Calculated properties

1. ordered NbW₀.₅Mo₀.₅Se₄ (P3m1): r2SCAN+rVV10 N(E) within ~0.4 eV of E_F 0.377 states/eV per atom